Computed values

* Ni11O25Sr4 (space group P-1, triclinic): r2SCAN+rVV10 density ρ 5.14 g/cm^3, formation energy with respect to competing phases 29 meV/atom, cohesion energy 4.80 eV per atom
* PdP2 (space group C2/c): r²SCAN density ρ 5.52 g/cm^3, formation energy with respect to competing phases -166 meV/atom, cohesion energy 4.12 eV per atom; vs measured: density = 5.631 g/cm³ (NiP2 type, calculated from the unit cell)
* PbSn4Te5 (space group I4/mmm): r2SCAN+rVV10 density ρ 6.80 g/cm^3, formation energy with respect to competing phases 4 meV/atom, cohesion energy 3.27 eV per atom
* Co3O2(BO3) (space group P2/m): r2SCAN+U density ρ 5.23 g/cm^3